{"compound": "skutterudite iridium triantimonide", "method": "r2SCAN meta-GGA", "crystallographic density D_x [g/cm3]": 9.13, "ΔE vs. competing phases [meV per atom]": -77, "cohesive energy (E_coh) [eV per atom]": 4.09, "observed": "density 9.35 g/cm³ (skutterudite)"}